DFT results

Within LDA on PBEsol geometries, C atoms dispersed at random in the lattice interstices of cobalt monoaluminide (CoAl) in Pm3̄m, #221 (2.8 per 100 lattice sites, begun with parallel moments) is found to have an average magnitude of the atomic magnetic moments of 0.03 Bohr magnetons and a highest absolute value of the atom-resolved magnetic moments mi of 0.42 Bohr magnetons.
B atoms dispersed at random in the lattice interstices of cobalt metal (Co) in P6₃/mmc, #194 (3.1 per 100 lattice sites, begun with parallel moments) was studied in LDA on PBEsol geometries, where its average magnitude of the atomic magnetic moments equals 1.43 Bohr magnetons and its highest absolute value of the atom-resolved magnetic moments mi equals 1.58 Bohr magnetons.
Randomly placed Nb atoms on Al sites in NiAl in Pm-3m (11.8 per 100 lattice sites, or 24% of the Al sites, begun with parallel moments) was studied in r2SCAN on PBEsol geometries (remark: this functional tends to overestimate metals' moments), where its average magnitude of the atomic magnetic moments equals 0.01 Bohr magnetons and its highest absolute value of the atom-resolved magnetic moments mi equals 0.65 Bohr magnetons.